bare Cu2O(111), Si atom (in C3H9Si; bonded to 3 C, and to O of the surface) of reacted SiMe3Cl (split into C3H9Si (on Cu and O) and Cl (on Cu)), coverage 0.81 per nm²
functional: r2SCAN+rVV10
remark: another termination may be more stable; the surface is metastable, as it has a lower form; includes a rearrangement of the slab; other products may be lower
min. Si-C bond distance: 1.85 angstrom
d_max(Si–C): 1.88 angstrom
length of the Si-O bond to the substrate: 1.69 angstrom
Δz above the uppermost heavy atom of the adsorbate-free surface: 1.6 angstrom

clean 4H-SiC (11-20), surface Si atom (bonded to 3 C, and to C of the adsorbate; 0.1 Å below the adsorbate-free surface's top heavy atom) beside intact adsorbed acetylacetone (enol), at a coverage of 0.93/nm²
functional: r2SCAN+rVV10
remark: at best metastable, as a reacted form is lower
min. Si-C bond distance: 1.82 angstrom
d_max(Si–C): 1.89 angstrom
surface–adsorbate Si–C bond length: 1.92 angstrom